r2SCAN+rVV10 predicts that the KMgH3(110) [Pm-3m]/Ge(110) [Fd-3m] interface has a work of separation of 1.30 J/m², a shortest distance across of 1.58 Å and an interface dipole of -2.14 eV.
r2SCAN+rVV10 predicts that the Co(0001)/ZnAl2O4(001) interface has a spacing of 2.21 Å.